crystal; symmetry; system; theory; remark; result; expt.
YCl3; Pmmn; -; HSE06 hybrid DFT; doubtful; direction-averaged hole mass mh (harmonic mean) 2.719 m₀; -
PbSnSeTe; Pmm2; -; LAK; -; computed VBM–CBM gap 0.2 eV; -
C2 Co4 Ir1 Ru1 Sc2; I4/mmm; -; PET-OMat-S (machine-learned potential); -; heat of formation -0.3 eV/atom; -
1T-niobium disulphide; P-3m1; -; LDA+SOC; -; computed VBM–CBM gap 0.0 eV; NbS2 (2H, P63/mmc): band gap 0 eV (a metal, no gap)
Li2 Mg1 Si1 Te4; I-42m; -; DFT (PBEsol); -; "a-axis length 6.176 angstrom; unit-cell parameter c 12.47 angstrom; density 4.025 g/cm3; average nearest-neighbor distance ⟨dNN⟩ 2.605 angstrom"; -
Cd1 Mg1 S1 Se1; R3m; [0001] axis strained uniaxially by -0.75%; HSE06 hybrid DFT; -; "a-axis length 4.190 angstrom; unit-cell parameter c 40.63 angstrom; density 3.996 g/cm3; average nearest-neighbor distance ⟨dNN⟩ 2.525 angstrom; min. Mg–1NN distance 2.442 angstrom; maximum first-shell Mg–neighbour separation r_max 2.568 angstrom"; -
Nb3 Ru5 Ti2; P4/mmm; strained +3% in shear between [001] and [110]; HSE06 hybrid DFT; -; computed VBM–CBM gap 0.0 eV; -
C22H12Se4; P-1; -; r²SCAN+D3(BJ); -; bulk modulus 13 GPa; -
Hf2TiIrO8; C2/m; -4.5% biaxial strain in the (001) plane; HSE06 hybrid DFT; -; max. atomic spin moment ms 0.719 μB; -
Ag1 Co1 Ru1 V1; Pmmm; -; PET-OMat-S (machine-learned potential); -; heat of formation 0.2 eV/atom; -
Al5 In2 P3 Sb4; R3m; -; r2SCAN meta-GGA; -; computed VBM–CBM gap 0.2 eV; -
O1-nickel dioxide; -; [1-100] axis strained uniaxially by -1.6%; DFT-LDA; doubtful: it relaxed to a cell whose proportions differ from the given one's by over 8%; "direction-averaged hole mass mh (harmonic mean) 3.113 m₀; elastic strain energy 2.624 meV/atom; applied uniaxial stress (σ > 0 for tension) -5.476 GPa"; -
Ga1 O6 Y3; Cmc21; +2% equibiaxial strain in (001); DFT (PBEsol); -; volume per atom 13 A^3/atom; -
Ta4 V3; P6/mmm; -; PET-MAD-S 1.6 (machine-learned potential); -; heat of formation 0.0 eV/atom; -
Zr6CrAs2; P-62m; at 5 GPa; r2SCAN meta-GGA; -; DOS near EF (about ±0.2 eV) 0.766 states/eV per atom; -
P4 Se3 Te1 Y8; Imm2; P = 0.5 GPa; SG4; -; volume per atom 23 A^3/atom; -